Calculated properties

formula; system; functional; remark; result
amorphous SiO2 with 4.1×10¹⁴ OH/cm²; "reaction O-H* + HfCp(NMe2)3 → O-Hf(C5H5)(NMe2)2* + HNMe2 (HfCp(NMe2)3 = (cyclopentadienyl)tris(dimethylamido)hafnium) at a full inhibitor layer of (dimethylamino)dimethyl(octyl)silane (bound by SiMe2(nOct)(NMe2) + H* → SiC10H23* + C2H7N; 2.8 per nm²), less one molecule per cell,, 1.45 nm² cell"; r²SCAN+rVV10; "an unconfirmed saddle; one patch of a glass that a learned potential made; the reference layer relaxed to a lower form; the slab has a lower form"; "Bader charge of the reacting O atom at the transition state -1.53 e; Bader charge of the reacting H atom at the transition state 0.61 e; Bader charge of the reacting Hf atom at the transition state 2.38 e; Bader charge of the reacting N atom at the transition state -1.27 e"
1 ML H(fcc)/Co(0001); "reaction Ru(tmm)(CO)3 → C7H5O3Ru* + H* (by C-H scission; Ru(tmm)(CO)3 = tricarbonyl(trimethylenemethane)ruthenium), 0.84 nm² cell"; rev-vdW-DF2//r²SCAN+rVV10; not checked against measurements; reaction energy (from the separated reactants to the adsorbed products) 1.81 eV
clean W(110) surface; "reaction Ru(EtCp)2 → Ru(EtCp)* + EtCp* (Ru(EtCp)2 = bis(ethylcyclopentadienyl)ruthenium) at a full inhibitor layer of aniline (bound by aniline → C6H6N* + ½ H2; 2.7 per nm²), 1.48 nm² cell, gas at 10 Pa"; transition-state theory on r²SCAN+rVV10; "not checked against measurements; a structure isn't fully relaxed; from a constrained structure, not a true saddle; with estimated vibrations"; "log10 of the prefactor of the reaction from the adsorbed state in s⁻¹ (250 °C) 12.6; log10 of the rate constant of the reaction from the adsorbed state in s⁻¹ (250 °C) -33.3"
a-WO3 with 4.1 OH/nm² (W native oxide model); "reaction [C2H5O]* + MoCl5 → Cl* + [C2H5O]MoCl4 at a full inhibitor layer of ethanol (bound by EtOH + OH* → C2H5O* + H2O; 3.4 per nm²), 1.46 nm² cell, gas at 10 Pa"; transition-state theory on HSE06-D3(BJ)//r²SCAN+rVV10; "not checked against measurements; a higher saddle may lie on the way; an unconfirmed saddle; one patch of a glass that a learned potential made; with estimated vibrations"; "log10 of the net rate per site in s⁻¹, ignoring competing reactions (250 °C) -12.7; log10 of the net rate per site in s⁻¹, ignoring competing reactions (400 °C) -10.0; log10 of the net rate per site in s⁻¹, ignoring competing reactions (550 °C) -8.2"
bare amorphous HfO2; "reaction [C2H6N]* + Ru(EtCp)2 → EtCp* + [C2H6N]Ru(EtCp) (Ru(EtCp)2 = bis(ethylcyclopentadienyl)ruthenium) at a full inhibitor layer of (dimethylamino)trimethylsilane (bound by SiMe3(NMe2) → SiC3H9* + C2H6N*; 0.8 per nm²), 1.19 nm² cell, gas at 10 Pa"; transition-state theory on optB88-vdW//r²SCAN+rVV10; "not checked against measurements; an unconfirmed saddle; one patch of a glass that a learned potential made; the separated products may be too high; with estimated vibrations"; "log10 of the net rate per site in s⁻¹, ignoring competing reactions (150 °C) -28.8; log10 of the net rate per site in s⁻¹, ignoring competing reactions (250 °C) -23.1; log10 of the net rate per site in s⁻¹, ignoring competing reactions (350 °C) -19.4"
Si(100)-(2×1), with one H on each dimer atom, carrying the product of Mo(cht)(CO)3 → Mo(cht)(CO)2* + CO; reaction Mo(cht)(CO)2* + H2 → Mo(cht)(CO)(H2)* + CO, 1.18 nm² cell; r²SCAN+rVV10; "not checked against measurements; the saddle may be that of another motion"; "activation barrier (from the adsorbed state) 1.84 eV; transition-state energy (relative to the separated reactants) 1.79 eV"
TiN(100) (clean surface); "reaction WCl5 → WCl4* + Cl* at a full inhibitor layer of aniline (bound by aniline → C6H6N* + ½ H2; 4.5 per nm²), 1.78 nm² cell, gas at 10 Pa"; transition-state theory on optB88-vdW//r²SCAN+rVV10; "not checked against measurements; from a constrained structure, not a true saddle; the top may be a constrained point on the way into the layer; with estimated vibrations"; log10 of the reverse rate constant in s⁻¹ (400 °C) 6.3
clean Ru(0001) surface; "reaction [C4H9Si]H* + HfCl4 → [C4H9Si]HfCl3* + HCl at a full inhibitor layer of butylsilane (bound by SiH3(nBu) → SiC4H10* + H2; 6.3 per nm²), less one molecule per cell,, 1.57 nm² cell, gas at 10 Pa"; transition-state theory on rev-vdW-DF2//r²SCAN+rVV10; "not checked against measurements; from a constrained structure, not a true saddle; other bonds change too; the reference layer relaxed to a lower form; the separated products may be too high; the top may be a constrained point on the way into the layer; with estimated vibrations"; "log10 of the net rate per site in s⁻¹, ignoring competing reactions (150 °C) -32.3; log10 of the net rate per site in s⁻¹, ignoring competing reactions (250 °C) -26.2; log10 of the net rate per site in s⁻¹, ignoring competing reactions (350 °C) -22.0"
bare Mo(110); "tris(tert-butoxy)(hydroxy)silane adsorbed on a full inhibitor layer of (dimethylamino)trimethylsilane (bound by SiMe3(NMe2) → SiC5H14N* + ½ H2; 2.0 per nm²), 1.54 nm² cell"; r²SCAN+rVV10; not checked against measurements; molecular adsorption energy (negative if bound) -0.75 eV
Ge(100)-(2×1), with one H on each dimer atom; reaction AsH3 → AsH2* + H*, 1.28 nm² cell; HSE06-D3(BJ)//r²SCAN+rVV10; r2SCAN+rVV10 missed its lab check on barriers; "activation barrier (from the adsorbed state) 2.02 eV; transition-state energy (relative to the separated reactants) 1.66 eV"
clean Pt(111) surface; "MoCl5 adsorbed on a full inhibitor layer of butylphosphonic acid (bound by BuPO3H2 → PC4H10O3* + ½ H2; 4.8 per nm²), 1.67 nm² cell, gas at 10 Pa"; transition-state theory on rev-vdW-DF2//r²SCAN+rVV10; "not checked against measurements; with estimated vibrations"; log10 of the equilibrium fractional coverage by the intact molecule, ignoring reactions (400 °C) -8.7
clean Cu(111) surface; "reaction HfCp(NMe2)3 → Hf(C5H5)(NMe2)2* + NMe2* (HfCp(NMe2)3 = (cyclopentadienyl)tris(dimethylamido)hafnium) at a full inhibitor layer of butanoic acid (bound by nPrCOOH → C4H7O2* + ½ H2; 6.1 per nm²), 1.48 nm² cell, gas at 10 Pa"; transition-state theory on rev-vdW-DF2//r²SCAN+rVV10; "not checked against measurements; a structure isn't fully relaxed; a surface atom is drawn up, over an unknown barrier; from a constrained structure, not a true saddle; its electronic state is in doubt; the final products' energy is unknown; with estimated vibrations"; "log10 of the net rate per site in s⁻¹, ignoring competing reactions (150 °C) -42.1; log10 of the net rate per site in s⁻¹, ignoring competing reactions (250 °C) -35.1; log10 of the net rate per site in s⁻¹, ignoring competing reactions (350 °C) -30.4"
amorphous InGaZnO4 with 6.9×10¹⁴ OH/cm²; reaction O-H* + Hf(OtBu)4 → O-Hf(OtBu)3* + tBuOH (Hf(OtBu)4 = tetrakis(tert-butoxo)hafnium), 2.33 nm² cell, gas at 10 Pa; transition-state theory on optB88-vdW//r²SCAN+rVV10; "r2SCAN+rVV10 missed its lab check on sticking probabilities; includes a rearrangement of the surface; one patch of a glass that a learned potential made; the adsorbed molecule has a nearly broken bond; the slab has a lower form"; "log10 of the net rate per site in s⁻¹, ignoring competing reactions (150 °C) 4.1; log10 of the net rate per site in s⁻¹, ignoring competing reactions (250 °C) 4.0; log10 of the net rate per site in s⁻¹, ignoring competing reactions (350 °C) 4.0; log10 of the net rate per site in s⁻¹, ignoring competing reactions (450 °C) 4.0"
non-crystalline MoO3 bearing 4.1 surface OH per nm² as a stand-in for the native oxide of Mo metal in comparison with non-crystalline SiO2 bearing 4.1 surface OH per nm²; initial uptake of (1,3-cyclohexadiene)(p-cymene)ruthenium with no inhibitor, precursor at 10 Pa; transition-state theory on optB88-vdW//r²SCAN+rVV10 (no better than guessing on published processes); "r2SCAN+rVV10 missed its lab check on sticking probabilities; first steps on ideal surfaces, not a film's selectivity; one patch of a glass that a learned potential made; the limits are for a further step that takes 1 s or no time; the slab has a lower form; this approach missed its lab check on selectivity; uptake on SiO2 may be too low; uptake on oxidised Mo is rough"; "lower limit of log10 of the uptake rate on oxidised Mo over that on SiO2 (150 °C) 0.0; lower limit of log10 of the uptake rate on oxidised Mo over that on SiO2 (250 °C) -1.8; lower limit of log10 of the uptake rate on oxidised Mo over that on SiO2 (350 °C) -2.1; upper limit of log10 of the uptake rate on oxidised Mo over that on SiO2 (150 °C) 4.1; upper limit of log10 of the uptake rate on oxidised Mo over that on SiO2 (250 °C) 7.2; upper limit of log10 of the uptake rate on oxidised Mo over that on SiO2 (350 °C) 8.7"
amorphous TiO2 with 4.1 OH per nm², carrying the product of Mo(C6H6)2 → Mo(C6H6)* + C6H6; reaction Mo(C6H6)* + H2 → MoH(C6H6)* + H* (with that H on an atom that held the fragment), 1.46 nm² cell; r²SCAN+rVV10; "one patch of a glass that a learned potential made; the precursor's own reaction is doubtful; the reference surface relaxed to a lower form"; "H-O distance at the transition state (a bond that the reaction forms) 1.05 Å; Mo-H distance at the transition state (a bond that the reaction forms) 1.80 Å; H-H distance at the transition state (a bond that the reaction breaks) 1.37 Å; lower bound on the transition state's imaginary frequency 682 cm-1"
bare β-Mo2N(001); MoO2Cl2 adsorbed, 1.44 nm² cell; rev-vdW-DF2//r²SCAN+rVV10; "not checked against measurements; its electronic state is in doubt; r2SCAN+rVV10's magnetism here may be an artefact; the slab has a lower form"; molecular adsorption energy (negative if bound) -5.14 eV
(0001) facet of wurtzite-type ZnO bearing 5.6 bridging hydroxyl (OH) groups per square nanometer; "reaction C6H6N* + H* → aniline at a full inhibitor layer of aniline (bound by aniline + OH* → C6H6N* + H2O; 4.9 per nm²), 1.44 nm² cell"; transition-state theory on optB88-vdW//r²SCAN+rVV10; "r2SCAN+rVV10 missed its lab check on layers' densities and losses; the polar slab has an unscreened field"; "log10 of the reverse rate constant in s⁻¹ (250 °C) 5.8; Arrhenius activation energy of desorption of the gaseous product (250 °C) 0.81 eV; log10 of the rate constant of desorption of the gaseous product in s⁻¹ (250 °C) 10.0"
β-Si3N4(0001) with 6.0 Si-H/nm² and 6.0 NH/nm²; reaction Si-H* + Ru(EtCp)2 → Si-Ru(EtCp)* + EtCpH (Ru(EtCp)2 = bis(ethylcyclopentadienyl)ruthenium), 1.50 nm² cell; optB88-vdW//r²SCAN+rVV10; r2SCAN+rVV10 missed its lab check on barriers; "activation barrier (from the adsorbed state) 2.59 eV; transition-state energy (relative to the separated reactants) 1.66 eV"
Cl-terminated Si0.5Ge0.5(100)-(2×1) (one Cl per dimer atom); Si3H8 adsorbed, 1.22 nm² cell; optB88-vdW//r²SCAN+rVV10; "not checked against measurements; one random arrangement of the alloy"; molecular adsorption energy (negative if bound) -0.46 eV
wz-CoO(0001) with 5.7 bridging OH nm⁻², as a model of the native oxide on cobalt; "reaction C4H9O3P* + H* + H2O → BuPO3H2 + OH* at a full inhibitor layer of butylphosphonic acid (bound by BuPO3H2 → PC4H10O3* + H*; 2.8 per nm²), 1.40 nm² cell"; optB88-vdW//r²SCAN+rVV10; "r2SCAN+rVV10 missed its lab check on layers' densities and losses; a higher saddle may lie on the way; an unconfirmed saddle; this method nearly closes the oxide's gap"; transition-state energy (relative to the separated reactants) 0.70 eV
a-Al2O3 (7.2 OH nm⁻²) bearing Ru(chd)(CO)2* from Ru(chd)(CO)3 → Ru(chd)(CO)2* + CO; reaction Ru(chd)(CO)2* + H2 → Ru(chd)(CO)2(H2) (which leaves the surface), 1.11 nm² cell, gas at 10 Pa; transition-state theory on r²SCAN+rVV10; "not checked against measurements; one patch of a glass that a learned potential made; the saddle may be that of another motion; the slab has a lower form"; "log10 of the net rate per site in s⁻¹, ignoring competing reactions (150 °C) -4.0; log10 of the net rate per site in s⁻¹, ignoring competing reactions (250 °C) -2.4; log10 of the net rate per site in s⁻¹, ignoring competing reactions (350 °C) -1.3; log10 of the net rate per site in s⁻¹, ignoring competing reactions (450 °C) -0.5"
bare C54-TiSi2(001); reaction HfCp(OMe)3 → Hf(OMe)3* + C5H5* (HfCp(OMe)3 = (cyclopentadienyl)trimethoxohafnium), 1.57 nm² cell; rev-vdW-DF2//r²SCAN+rVV10; "r2SCAN+rVV10 missed its lab check on barriers; a higher saddle may lie on the way; the saddle may be that of another motion; the slab has a lower form"; "activation barrier (from the adsorbed state) 0.57 eV; transition-state energy (relative to the separated reactants) -2.70 eV"